F1 N1 O3 Xe1 (space group P2₁/c, No. 14) by DD-r2SCANH with spin-orbit coupling → calculated band gap 6.37 eV
barium zinc tin sulfide BaZnSnS₄ (space group Fdd2, No. 43), neutral V(Zn) by DFT (r2SCAN) → change of the net moment by a vacancy 0.00 μB
manganese nickel silicide MnNiSi₂ (space group P2₁, No. 4) by r2SCAN+rVV10 → bulk modulus 191 GPa
lanthanum rhodium boride La₂Rh₅B₄ (space group Fmmm, No. 69) by DFT (r2SCAN) → magnetic moment 0.00 μB per atom